First-principles data

one NH3 molecule on free-standing monolayer 1H-MoS2 with a vacancy of one Mo and all its six S neighbours by HSE06-D3(BJ) on r2SCAN+rVV10 geometries (remark: r2SCAN+rVV10 missed its lab check on the few such cases measured; the empty opening is metastable; one such state, which may not be the lowest) → energy with respect to the free gas in the chemisorbed configuration -1.65 eV